Calculated properties

r²SCAN+rVV10 run on orthorhombic Pt₂Ge₃(100)/cubic TiC(100) finished: work of separation = 2.13 J/m², shortest distance across = 2.01 Å, contact potential = 0.0195 eV
r²SCAN+rVV10 run on tetragonal BaTiO₃(110)/rhombohedral SrCN₂(011̄2) finished: work of separation = 1.42 J/m², shortest distance across = 2.23 Å
r²SCAN+rVV10 run on cubic TbZn(100)/tetragonal Cu₂CdSnS₄(001) (remark: this method failed a lab check: work of separation) finished: work of separation = 3.46 J/m²
r²SCAN+rVV10 run on Fm-3m Pd(111) on R-3m MgB9N(0001) (remark: this method failed a lab check: work of separation) finished: work of separation = 4.44 J/m²